Computed values

Within r2SCAN+rVV10, the reaction Zn-O-H* + Zr(NMe2)4 → Zn-O-Zr(NMe2)3* + HNMe2 (next cycle's ligand exchange; following O-H* + ZnMe2 → O-ZnMe* + CH4 and then O-ZnMe* + H2O → O-Zn(OH)* + CH4; the grafted Zn is bonded to one O and one OH of the surface) on hydroxylated α-cristobalite SiO2(101) (single silanols, 4.9 OH/nm²) (lateral cell size 1.63 nm²) (remark: charges from the smooth valence density) is found to have a net Bader charge of the reacting O at the TS of -1.32 e, a net Bader charge of the reacting H at the TS of 0.58 e, a net Bader charge of the reacting Zr at the TS of 2.40 e and a net Bader charge of the reacting N at the TS of -1.29 e.